1. one germanium atom incorporated on the nickel sublattice of NiSi at 5.0 Å below the Ni/Si-terminated (010) face, c > a > b cell setting: rev-vdW-DF2 (remark: this method missed its lab check on pure metals) E_f(Ge_Ni) vs. solid Ge and FM bulk Ni 3.14 eV
2. Ta-site Zr in amorphous Ir₄₅Ta₅₅, averaged over sites: PBEsol on r²SCAN geometries (remark: not checked against measurements; a learned potential made the glass; only 2 sites gave a value) E_f of the substitutional defect relative to bulk Zr and bulk Ta 0.33 eV